DFT results

zinc-blende InP (F-43m), Fe on In's site | DD-RSH-CAM | distance from the Fe atom to its nearest neighbour, P (charge 0): 2.41 Å | displacement of the Fe atom from the lattice site (charge 0): 0.03 Å | distance from the Fe atom to its nearest neighbour, P (charge -1): 2.46 Å | displacement of the Fe atom from the lattice site (charge -1): 0.04 Å